Calculated properties

compound; symmetry; functional; remark; energy relative to the composition-weighted average of Au4In3Sb and Au4Sn3Sb in their Pmm2 forms [meV per atom]
Au4 In2 Sb1 Sn1; #25; r2SCAN meta-GGA; doubtful: the cell and its end members may not have kept one structure; 3.630